Calculated properties

Sn2GeOsS4 (P1, No. 1); DFT (r2SCAN); theoretical density: 6.12 g/cm^3; energy relative to the most stable decomposition products: 71 meV per atom; cohesive energy Ec: 4.16 eV per atom
NdO(OH) (P21); r2SCAN+rVV10; theoretical density: 5.92 g/cm^3; energy relative to the most stable decomposition products: -23 meV per atom; vs experiment: NdO(OH) (monoclinic, P21/m): density = 5840 kg/m³
Cu5S2Cl3 (P3m1, No. 156); DFT (r2SCAN); theoretical density: 4.33 g/cm^3; energy relative to the most stable decomposition products: 4 meV per atom; cohesive energy Ec: 3.42 eV per atom; DOS at the Fermi level: 0.63 per eV per atom
LiGaTi2O6 (C2/m, No. 12); DFT (r2SCAN); theoretical density: 4.01 g/cm^3; energy relative to the most stable decomposition products: 150 meV per atom; cohesive energy Ec: 5.83 eV per atom
bismuth monotelluride (BiTe) (P-3m1, No. 164); r2SCAN+rVV10; theoretical density: 8.00 g/cm^3; energy relative to the most stable decomposition products: 4 meV per atom; cohesive energy Ec: 2.75 eV per atom; DOS at the Fermi level: 0.02 per eV per atom; vs experiment: density = 8.16 g/cm³ (tsumoite, hexagonal)
YPdSi2 (Cmcm, No. 63); r2SCAN+rVV10; theoretical density: 5.88 g/cm^3; cohesive energy Ec: 5.47 eV per atom; DOS at the Fermi level: 0.315 per eV per atom
AgAuAs2Te2 (P-1); r2SCAN+rVV10; theoretical density: 7.73 g/cm^3; energy relative to the most stable decomposition products: 39 meV per atom; cohesive energy Ec: 3.03 eV per atom
CsPt9CuSiAs2 (Pmma, No. 51); DFT (r2SCAN); theoretical density: 13.80 g/cm^3; energy relative to the most stable decomposition products: 17 meV per atom; cohesive energy Ec: 5.14 eV per atom; DOS at the Fermi level: 0.49 per eV per atom
FeAl2(PO4)3 (R3c, No. 161); r2SCAN+U; theoretical density: 3.32 g/cm^3
CaBiFeTiO6 (R3); r2SCAN+U; theoretical density: 6.26 g/cm^3
CdZnSi2As4 (I-4); DFT (r2SCAN); theoretical density: 4.88 g/cm^3; energy relative to the most stable decomposition products: 12 meV per atom; cohesive energy Ec: 3.15 eV per atom
VBeSi (P6_3/mmc, No. 194); DFT (r2SCAN); theoretical density: 4.30 g/cm^3; energy relative to the most stable decomposition products: 184 meV per atom; cohesive energy Ec: 4.66 eV per atom; DOS at the Fermi level: 0.43 per eV per atom
ordered Mg0.75Zn0.25Au (P4/mmm, No. 123); DFT (r2SCAN); theoretical density: 11.31 g/cm^3; energy relative to the most stable decomposition products: 4 meV per atom; cohesive energy Ec: 3.05 eV per atom; DOS at the Fermi level: 0.25 per eV per atom
MgGeSe3 (C2/m, No. 12); DFT (r2SCAN); theoretical density: 4.52 g/cm^3; energy relative to the most stable decomposition products: 106 meV per atom; cohesive energy Ec: 3.32 eV per atom
Tb6BeI12 (R-3, No. 148); DFT (r2SCAN); theoretical density: 5.53 g/cm^3; energy relative to the most stable decomposition products: 25 meV per atom
ScSe2 (Pnnm); DFT (r2SCAN); theoretical density: 4.59 g/cm^3; cohesive energy Ec: 4.61 eV per atom
tantalum oxytribromide (TaOBr3) (P2_1/m, No. 11); DFT (r2SCAN); theoretical density: 4.75 g/cm^3; energy relative to the most stable decomposition products: 34 meV per atom; cohesive energy Ec: 4.59 eV per atom
K4(O2)Br2 (I4/mmm); r2SCAN+rVV10; theoretical density: 2.63 g/cm^3; energy relative to the most stable decomposition products: 16 meV per atom; cohesive energy Ec: 3.13 eV per atom
α-NaFeO2-type KBiSe2; r2SCAN+rVV10; theoretical density: 5.62 g/cm^3; energy relative to the most stable decomposition products: -66 meV per atom; cohesive energy Ec: 3.15 eV per atom
MgGe (P4/mmm, No. 123); DFT-PBEsol; theoretical density: 4.30 g/cm^3; energy relative to the most stable decomposition products: 97 meV per atom; DOS at the Fermi level: 0.37 per eV per atom
MnVO4 (P-1); r2SCAN+U; theoretical density: 4.63 g/cm^3; energy relative to the most stable decomposition products: 21 meV per atom
Ba2HfTiO6 (Fm-3m); DFT (r2SCAN); theoretical density: 7.29 g/cm^3; energy relative to the most stable decomposition products: 5 meV per atom; cohesive energy Ec: 6.74 eV per atom
Cu3SeS2 (Imm2, No. 44); DFT (r2SCAN); theoretical density: 5.10 g/cm^3; energy relative to the most stable decomposition products: 17 meV per atom; cohesive energy Ec: 3.60 eV per atom; DOS at the Fermi level: 0.81 per eV per atom
cesium selenite (Cs2SeO3) (P-3m1, No. 164); DFT (r2SCAN); theoretical density: 4.33 g/cm^3; energy relative to the most stable decomposition products: -59 meV per atom; cohesive energy Ec: 3.65 eV per atom
niobium disulfide (NbS2) (R-3m, No. 166); rev-vdW-DF2; theoretical density: 4.43 g/cm^3; energy relative to the most stable decomposition products: 46 meV per atom; DOS at the Fermi level: 0.61 per eV per atom; vs experiment: NbS2 (rhombohedral, R3m): density = 4.4 g/cm³ (298 K)
Ra3GeO (P6_3/mmc, No. 194); r2SCAN+rVV10; theoretical density: 7.68 g/cm^3; energy relative to the most stable decomposition products: 68 meV per atom; cohesive energy Ec: 3.66 eV per atom
ordered W0.5Mo0.5Tc (Fm-3m, No. 225); DFT (r2SCAN); theoretical density: 13.12 g/cm^3; energy relative to the most stable decomposition products: 64 meV per atom; cohesive energy Ec: 6.47 eV per atom; DOS at the Fermi level: 1.04 per eV per atom
Sc2GeSb (Cmcm, No. 63); DFT (r2SCAN); theoretical density: 5.30 g/cm^3; energy relative to the most stable decomposition products: 63 meV per atom; cohesive energy Ec: 4.56 eV per atom; DOS at the Fermi level: 0.33 per eV per atom
Zr2Nb2In (I4/mmm); DFT (r2SCAN); theoretical density: 7.69 g/cm^3; energy relative to the most stable decomposition products: 53 meV per atom; cohesive energy Ec: 5.47 eV per atom; DOS at the Fermi level: 1.00 per eV per atom
CsRbGa2TaO5(AsO4) (P2_1, No. 4); DFT (r2SCAN); theoretical density: 5.23 g/cm^3; energy relative to the most stable decomposition products: 23 meV per atom; cohesive energy Ec: 5.11 eV per atom
LaCoSn (P4/nmm, No. 129); DFT (r2SCAN); theoretical density: 7.05 g/cm^3; energy relative to the most stable decomposition products: 97 meV per atom; cohesive energy Ec: 4.49 eV per atom; DOS at the Fermi level: 0.43 per eV per atom
iron aluminate (FeAl2O4) (I4_1/amd, No. 141); r2SCAN+U; theoretical density: 4.26 g/cm^3; energy relative to the most stable decomposition products: -8 meV per atom; vs experiment: FeAl2O4 (spinel, Fd-3m): density = 4.256 g/cm³ (X-ray)